Calculated properties

[r2SCAN] Ba2Ca2Ag4As3P in Cm (remark: doubtful): me* = 0.15 m0
[r2SCAN] Cs3F2Br in P-3m1, (10-10) plane strained biaxially by -4.5%, remaining dimensions unchanged: static εr = 6.3
[rVV10] NbWO4 in P2/m (remark: without LO-TO splitting): maximum zone-center phonon frequency (no LO-TO splitting) = 580 cm-1
[PET-MAD-S 1.6+D3(BJ) (machine-learned potential)] Na4SeS in Pmmn, SL with (m, n) = (2, 2): ΔEf = -1.32 eV/atom
[r2SCAN] GaAlP2 in P-4m2: a = 3.864 Å, c lattice constant = 5.458 Å, ρ = 3.233 g/cc, mean NN distance = 2.364 Å, distance from gallium to the closest atom in its first coordination shell = 2.367 Å, longest Ga bond length in the first coordination shell = 2.367 Å
[r2SCAN] KLa2TaS4O2 in P-1: ρ = 4.758 g/cc, mean NN distance = 2.346 Å, a = 5.971 Å, length of lattice vector b = 6.717 Å, c lattice constant = 6.913 Å, average distance from the K site to its 6 nearest neighbors = 3.079 Å
[PBEsol] CdCN2 in I-42d, (100) plane strained biaxially by +1.5%, remaining dimensions unchanged: calculated energy gap = 2.49 eV
[PBEsol] AlInO2 in I4mm: static εr = 10.0
[PBEsol] CuIn2AsSe2 in I-4m2, (001)-plane biaxial strain: +3% (remark: without LO-TO splitting): maximum zone-center phonon frequency (no LO-TO splitting) = 214 cm-1
[DD-r2SCANH] GaHBr in C2/m: calculated minimum direct band gap = 3.671 eV
[PBEsol] SnGe5Si2 in Amm2: ΔEf = 0.06 eV/atom
[PBEsol] Ca2CdZnSe4 in Amm2: harmonic mean of the directional hole effective masses = 1.452 m0, Hill shear modulus = 4.69 GPa, Hill-averaged Young's modulus = 13.59 GPa, Voigt-Reuss-Hill Poisson ratio ν_VRH = 0.448, polycrystalline P-wave velocity = 3.503 km/s
[r2SCAN] TaNbW2Mo8 in P-1, +1.2% biaxial strain in the (100) plane: V/N = 16.2 Å3/atom
[r2SCAN+rVV10] Na3ClF2 in P-3m1 (remark: doubtful): harmonic mean of the directional hole effective masses = 1.148 m0
[BEEF-vdW] Mo2STe3 in P-3m1, -1% biaxial strain in the (0001) plane: energy relative to the unstrained structure = 2.634 meV/atom, avg. in-plane stress (+ = tension) = -1.613 GPa
[WC] InGaAl4P6 in P3m1, (0001)-plane biaxial strain: -3%: calculated minimum direct band gap = 1.535 eV